Computed values

Ge on Ga's site with added H near the interface of Al2O3 on cation-terminated In0.5Ga0.5As(001) (3.6 Å into the In0.5Ga0.5As from interface 1, the upper cation-terminated (001) face of In0.5Ga0.5As against Al2O3) was studied in DFT-r2SCAN (remark: one site in one model; not checked against measurements), where its binding energy of H relative to a free H atom (positive if bound), charge state +1 before and after binding equals 1.05 eV. Within HISS, O vacancy with added H near the amorphous HfO<sub>2</sub>/amorphous Al<sub>2</sub>O<sub>3</sub> interface (0.1 Å into the amorphous Al2O3 from interface 1) (remark: one site in one model; the defect moves or rebonds away from this site; a lower structure may be missing; the passivant doesn't stay bonded at the defect; its depth differs with its charge; not checked against measurements) is found to have a hydrogen binding energy (positive when bound, relative to the free atom) for a midgap Fermi level in amorphous HfO<sub>2</sub> of 2.68 eV.